{"formula": "orthorhombic TiSi2", "sg": "Cmcm, #63", "case": "free-standing (010) nanofilm (thickness 4.28 nm), 31-atomic-layer slab, Si-terminated on both sides, unrelaxed spacing of 1.99 Å to the subsurface Ti layer", "xc": "PBEsol on rescaled r²SCAN geometries", "remark": "this method missed its lab check on elements' work functions", "work function [eV]": 5.18}
{"formula": "Pd(111) + 1.3 O/nm² (adsorbed on the bare surface)", "case": "A = 0.79 nm² per surface cell", "xc": "RPBE//r²SCAN+rVV10", "remark": "its electronic state is in doubt; r2SCAN+rVV10 missed its lab check on level shifts; r2SCAN+rVV10's magnetism here may be an artefact", "work function [eV]": 5.18, "change in work function from the unmodified surface [eV]": 0.15}
{"formula": "CH3O/RuAl(110), Al/Ru-terminated surface", "case": "lateral cell area: 1.01 nm²", "xc": "rev-vdW-DF2", "work function (1.0 per nm²) [eV]": 4.40, "mean Bader charge per adsorbate (1.0 per nm²) [e]": -0.84, "work function (3.0 per nm²) [eV]": 3.60, "mean Bader charge per adsorbate (3.0 per nm²) [e]": -0.87, "work function (3.9 per nm²) [eV]": 3.26, "mean Bader charge per adsorbate (3.9 per nm²) [e]": -0.86}
{"formula": "an adlayer of NO on Al-terminated D023-ZrAl3(110)", "case": "1.47 nm² cell", "xc": "rev-vdW-DF2", "remark": "the surface itself rearranges; at best metastable in rev-vdW-DF2", "work function (4.1 per nm²) [eV]": 4.38, "work function (5.4 per nm²) [eV]": 4.67, "work function (7.5 per nm²) [eV]": 5.30}
{"formula": "Ir(100) + 3.4 I/nm² (adsorbed on the bare surface)", "case": "A = 1.18 nm² per surface cell", "xc": "RPBE//r²SCAN+rVV10", "remark": "r2SCAN+rVV10 missed its lab check on level shifts", "work function [eV]": 3.83, "change in work function from the unmodified surface [eV]": -1.57}
{"formula": "Rh(111) + 1.3 S/nm² (adsorbed on the bare surface)", "case": "A = 0.75 nm² per surface cell", "xc": "r²SCAN+rVV10", "remark": "r2SCAN+rVV10's magnetism here may be an artefact; this method missed its lab check on level shifts", "work function [eV]": 5.28, "change in work function from the unmodified surface [eV]": 0.04}
{"formula": "tetragonal TiAl3", "sg": "I4/mmm, #139", "case": "free-standing (001) nanofilm (thickness 3.21 nm), D0_22, 15-layer slab with Al termination on both sides", "xc": "RPBE on rescaled r²SCAN geometries", "remark": "this method missed its lab check on elements' work functions", "work function [eV]": 4.12}
{"formula": "MoO2 overlayer on Mo(321)", "case": "lateral cell area: 1.11 nm²", "xc": "rev-vdW-DF2", "work function (4.5 per nm²) [eV]": 4.92, "mean Bader charge per adsorbate (4.5 per nm²) [e]": -1.41, "work function (5.4 per nm²) [eV]": 5.13, "mean Bader charge per adsorbate (5.4 per nm²) [e]": -1.39, "work function (8.1 per nm²) [eV]": 6.04, "mean Bader charge per adsorbate (8.1 per nm²) [e]": -0.75}
{"formula": "tetragonal Pt2Si", "sg": "I4/mmm, #139", "case": "free-standing (101) nanofilm (thickness 1.65 nm), 15-atomic-layer slab, Pt-terminated on both sides, unrelaxed spacing of 0.82 Å to the subsurface Si layer", "xc": "PBEsol on rescaled r²SCAN geometries", "remark": "this method missed its lab check on elements' work functions", "work function [eV]": 5.04}
{"formula": "single Pb atom on freestanding 1H-NbS2 monolayer with an S divacancy formed by removing the top and bottom S atoms of one column", "case": "landing site, 46 atoms in the sheet supercell", "xc": "rev-vdW-DF2", "work function (on the atom's side) [eV]": 5.69}
{"formula": "Au(100) + 17.8 S/nm² (adsorbed on the bare surface)", "case": "A = 1.34 nm² per surface cell", "xc": "r²SCAN+rVV10", "remark": "a rebuilt layer, which a real surface needn't reach; this method missed its lab check on level shifts", "work function [eV]": 5.99, "change in work function from the unmodified surface [eV]": 0.87}
{"formula": "cubic AlOs", "sg": "Pm-3m, #221", "case": "free-standing (100) nanofilm (thickness 1.95 nm), 13-atomic-layer slab with two Al-terminated surfaces", "xc": "r²SCAN", "remark": "this method missed its lab check on elements' work functions", "work function [eV]": 3.07}
{"formula": "tetragonal Al3Os2", "sg": "I4/mmm, #139", "case": "free-standing (001) nanofilm (thickness 0.71 nm), 5-atomic-layer slab, Al-terminated on both sides, unrelaxed spacing of 1.26 Å to the subsurface Os layer", "xc": "RPBE on rescaled r²SCAN geometries", "remark": "this method missed its lab check on elements' work functions", "work function [eV]": 3.26}
{"formula": "Al3Ir", "sg": "P63/mmc", "case": "free-standing 0.85 nm thick (11-20) film, 4 atomic layers", "xc": "RPBE on rescaled r²SCAN geometries", "remark": "this method missed its lab check on elements' work functions", "work function [eV]": 4.47}
{"formula": "cubic Ag", "sg": "Fm-3m, #225", "case": "free-standing (111) nanofilm (thickness 0.71 nm), 3 atomic planes, ordered array of 6.9 H adatoms per nm² on the upper surface", "xc": "PBEsol on rescaled r²SCAN geometries", "remark": "this method missed its lab check on elements' work functions", "work function (mean of the top and bottom faces) [eV]": 4.64}
{"formula": "cubic CoSi", "sg": "P2_13, #198", "case": "free-standing (110) nanofilm (thickness 0.62 nm), 12 atomic layers, Si-terminated on both faces and cut 0.58 Å above the next Co/Si layer, with an ordered H adlayer of 3.7 atoms/nm² on the top face", "xc": "r²SCAN", "remark": "this method missed its lab check on elements' work functions; magnetic here, unlike the bulk, perhaps spuriously", "work function (mean of the top and bottom faces) [eV]": 5.02}
{"formula": "cubic ScAl3", "sg": "Pm-3m, #221", "case": "unsupported Ø 2.53 nm nanowire with [100] axial orientation, made, 120-atom Al90Sc30 repeat unit", "xc": "RPBE on rescaled r²SCAN geometries", "remark": "this method missed its lab check on elements' work functions", "work function [eV]": 3.74}
{"formula": "cubic ZrN", "sg": "Fm-3m, #225", "case": "free-standing (110) nanofilm (thickness 1.78 nm), number of atomic layers N = 11", "xc": "RPBE on rescaled r²SCAN geometries", "remark": "this method missed its lab check on elements' work functions", "work function [eV]": 3.30}
{"formula": "tetragonal Ta2Si", "sg": "I4/mcm, #140", "case": "unsupported Ø 0.64 nm nanowire with [001] axial orientation, made, 10-atom Ta6Si4 repeat unit", "xc": "RPBE on rescaled r²SCAN geometries", "remark": "this method missed its lab check on elements' work functions; counted from a Fermi level inside its gap", "work function [eV]": 3.77}
{"formula": "an adlayer of CN on Al/Cu-terminated η2-CuAl(001) (axes b < c < a)", "case": "1.23 nm² cell", "xc": "rev-vdW-DF2", "remark": "the surface itself rearranges; may be far too high, as forms that rebuild the surface were set aside", "work function (9.7 per nm²) [eV]": 6.78, "mean Bader charge per adsorbate (9.7 per nm²) [e]": -0.87}
{"formula": "tetragonal W2N", "sg": "I4_1/amd, #141", "case": "free-standing (101) nanofilm (thickness 1.13 nm), slab of 18 atomic layers with two tungsten-terminated surfaces, each cleaved 0.94 Å above the subsurface N/W layer", "xc": "PBEsol on rescaled r²SCAN geometries", "remark": "this method missed its lab check on elements' work functions", "work function [eV]": 4.33}
{"formula": "hexagonal NbSi2", "sg": "P6_222, #180", "case": "unsupported Ø 0.58 nm nanowire with [10-10] axial orientation, made, 15-atom Nb5Si10 repeat unit", "xc": "r²SCAN", "remark": "this method missed its lab check on elements' work functions; partly reconstructed from the ideal cut", "work function [eV]": 4.08}
{"formula": "orthorhombic PdSi", "sg": "Pnma, #62", "case": "free-standing (100) nanofilm (thickness 0.84 nm), 12-atomic-layer slab, Si-terminated on both sides, unrelaxed spacing of 0.97 Å to the subsurface Pd layer", "xc": "PBEsol on rescaled r²SCAN geometries", "remark": "this method missed its lab check on elements' work functions", "work function [eV]": 4.89}
{"formula": "cubic ScAl2", "sg": "Fd-3m, #227", "case": "free-standing (111) nanofilm (thickness 1.09 nm), 9-atomic-layer slab, Al-terminated on both sides, unrelaxed spacing of 1.64 Å to the subsurface Sc layer", "xc": "RPBE on rescaled r²SCAN geometries", "remark": "this method missed its lab check on elements' work functions", "work function [eV]": 4.22}
{"formula": "Nb3Al", "sg": "Pm-3n", "case": "free-standing 0.45 nm diameter [111] nanowire, 8 atoms per repeat, as Al2Nb6", "xc": "RPBE on rescaled r²SCAN geometries", "remark": "this method missed its lab check on elements' work functions; partly reconstructed from the ideal cut", "work function [eV]": 3.46}
{"formula": "initially bare W(110), after adsorbing 7.1 S per nm²", "case": "0.85 nm² cell", "xc": "RPBE//r²SCAN+rVV10", "remark": "r2SCAN+rVV10 missed its lab check on level shifts", "work function [eV]": 4.72, "change in work function from the unmodified surface [eV]": 0.08}
{"formula": "Ru(10-10) + 2.2 H/nm² (adsorbed on the bare surface)", "case": "A = 0.92 nm² per surface cell", "xc": "r²SCAN+rVV10", "remark": "its electronic state is in doubt; r2SCAN+rVV10's magnetism here may be an artefact; this method missed its lab check on level shifts", "work function [eV]": 5.05, "change in work function from the unmodified surface [eV]": 0.19}
{"formula": "Al3Hf", "sg": "I4/mmm", "case": "free-standing 1.28 nm diameter [110] nanowire, D022 structure, 42 atoms per repeat, as Al31Hf11", "xc": "PBEsol on rescaled r²SCAN geometries", "remark": "this method missed its lab check on elements' work functions", "work function [eV]": 4.01}
{"formula": "hexagonal WC", "sg": "P-6m2, #187", "case": "free-standing (0001) nanofilm (thickness 1.28 nm), 9-atomic-layer slab, W termination on both surfaces, ordered N overlayer adsorbed on the upper one at a coverage of 6.8 atoms/nm²", "xc": "PBEsol on rescaled r²SCAN geometries", "remark": "this method missed its lab check on elements' work functions", "work function (mean of the top and bottom faces) [eV]": 5.49}
{"formula": "hexagonal Re", "sg": "P6_3/mmc, #194", "case": "free-standing (0001) nanofilm (thickness 2.9 nm), number of atomic layers N = 13", "xc": "PBEsol on rescaled r²SCAN geometries", "remark": "this method missed its lab check on elements' work functions", "work function [eV]": 5.03}
{"formula": "orthorhombic ZrSi2", "sg": "Cmcm, #63", "case": "free-standing (001) nanofilm (thickness 1.83 nm), number of atomic layers N = 10", "xc": "RPBE on rescaled r²SCAN geometries", "remark": "this method missed its lab check on elements' work functions", "work function [eV]": 4.20}
{"formula": "trigonal Al3Pd2", "sg": "P-3m1, #164", "case": "unsupported Ø 0.97 nm nanowire with [0001] axial orientation, made, 24-atom Al14Pd10 repeat unit", "xc": "RPBE on rescaled r²SCAN geometries", "remark": "this method missed its lab check on elements' work functions", "work function [eV]": 4.34}